Simulation summary

| crystal | space group | system | method | remark | highest optical phonon frequency at Γ [1/cm] |
|---|---|---|---|---|---|
| Hf4IrAu | P4/mmm | +3% uniaxial strain along [001] | GGA-PBEsol | without LO-TO splitting | 174 |
| MgPb2SnSe4 | C2/m | at 3 GPa | HSE | without LO-TO splitting | 213 |
| tetragonal Rb₂Ca₂SbBi | P4mm | uniaxial strain ε = -1.5% along [100] | r2SCAN+D4 | without LO-TO splitting | 200 |
| MgRuO4 | Pnc2 | - | GGA-PBEsol | without LO-TO splitting | 721 |